tetragonal Pd2Pb13Bi2 [I4/m] by DFT-r2SCAN → crystal density 10.73 g/cc, decomposition energy ΔEd (compound minus competing phases) 44 meV per atom, cohesive energy of the solid 2.95 eV/atom, density of states at the Fermi energy 0.45 per eV per atom